Calculated properties

| formula | symmetry | case | method | remark | result |
|---|---|---|---|---|---|
| LiMnAs | P4/nmm | (100) surface, 9.6 Å film | PBEsol | not the ground state | work function 3.40 eV |
| trigonal Cu₂GaInO₄ | P3̄m1, trigonal | substitutional Zn impurity at the In site (ZnIn), 1 of 4 replaced | PBEsol | - | substitution energy 0.65 eV |
| hexagonal ZrFe₆Si₆ | P6/mmm, hexagonal | - | MACE-MPA-0 (machine-learned potential) | not the ground state | bulk modulus 165 GPa |
| monoclinic Sn₄S₅Te₂Se | Cm, monoclinic | - | r2SCAN | - | lattice constant a 13.30 Å; lattice constant b 7.622 Å; lattice constant c 7.845 Å; β of the conventional cell 125.8 ° |